formula	space group	case	theory	isomer shift against CaSnO3 or SnO2 (Sn) [mm/s]	quadrupole splitting (Sn) [mm/s]
L12 SnPt3	No. 221	119Sn Mössbauer effect	r2SCAN	1.40	0.00